Nb2WReSe8 (space group Pmm2), substitutional indium impurity at the rhenium site, 1 out of 4 / rVV10 (remark: doubtful) / total spin moment ms of the cell 1.369 Bohr magnetons
nickel orthosilicate spinel, substitutional rhenium impurity at the silicon site, 1 out of 8 / DFT (PBEsol) (remark: doubtful) / total spin moment ms of the cell 29 Bohr magnetons / max. atomic spin moment ms 1.564 Bohr magnetons
Li2CaHfF8 (space group I-4), substitutional lead impurity at the lithium site (site 2 of 2), 1 out of 4 / DFT (r2SCAN) (remark: doubtful: the cell isn't fully relaxed) / total spin moment ms of the cell 1 Bohr magnetons / max. atomic spin moment ms 0.193 Bohr magnetons
silica (SiO2) (space group C2/m), substitutional lithium impurity at the silicon site (site 1 of 2), 1 out of 12 / DFT (PBEsol) (remark: doubtful: it relaxed to a cell whose proportions differ from the given one's by over 8%) / total spin moment ms of the cell 1 Bohr magnetons / max. atomic spin moment ms 0.328 Bohr magnetons